Compound	System	Method	Result
pre-reactive complex for gas-phase ligand exchange between WOF₄ and SiH₂Cl₂ to form WH(O)F₃ and SiHCl₂F	singlet	ωB97X-D3(BJ)	W-F internuclear distance for the bond broken in going from reactants to products 1.87 Å; W-F Mayer bond order (bond broken by the reaction) 0.93; Si-H internuclear distance for the bond broken in going from reactants to products 1.47 Å; Si-H Mayer bond order (bond broken by the reaction) 0.95; r(W–H) for the bond made in the reaction 3.76 Å; Mayer bond order for the tungsten–hydrogen bond established in the course of the reaction 0.00
abstraction WOF₄(g) + SiH₃(g) → WOF₃(g) + SiH₃F(g)	-	ωB97X-D3(BJ)	length of the first reactant's tungsten–fluorine bond undergoing reaction 1.85 Å; Mayer bond index for the W-F bond that reacts in the first reactant 1.02; q_Hirshfeld(W) in the first reactant 1.01 e